First-principles data

monoclinic La3Ir7Rh2 in C2/m, cobalt-on-rhodium substitution, site fraction 1/6
functional: r2SCAN+rVV10
remark: doubtful: it includes the strain energy of another functional's geometry
substitution energy: 0.39 eV

trigonal CuGaTe2 (11-20) surface in P3m1, 6.4 Å thick film
functional: HSE06 hybrid DFT
theoretical band gap: 1.17 eV
measured: bulk CuGaTe2 (chalcopyrite, I-42d): band gap 1.24 eV (direct)